Calculated properties

| crystal | symmetry | functional | ΔE_f [eV atom⁻¹] |
|---|---|---|---|
| RuTa2O7F | Cmmm | r2SCAN | -2.49 |
| Ag2 Sr2 Zn1 | #12 | r2SCAN | -0.27 |
| Al1 Pd1 Pt1 Zn1 | #216 | r2SCAN | -0.81 |
| Ba2 Ce1 O6 Pb1 | #14 | r2SCAN | -2.70 |